A neutral vacancy on the lithium sublattice in Ta2LiNaS4 (P-3m1) (calculated in a cell of 72 atoms) was studied in DD-RSH-CAM (remark: doubtful), where its net spin magnetisation per cell equals 1 Bohr magnetons. Sn6In2CuAu3 (10-10) (P-3m1) (t_film = 7.6 Å) was studied in rev-vdW-DF2, where its average DOS within approximately ±0.2 eV of the Fermi level equals 0.338 states/eV per atom. The (100) surface of TaNb3C2 (Pmn21) (7.7 Å film) was studied in GGA-PBEsol, where its WF equals 3.52 eV. Within N12, SnRh5 (010) (Cmmm) (t_film = 17.4 Å) (remark: doubtful: it includes the strain energy of another functional's geometry) is found to have a surface energy σ of 2.56 J m⁻².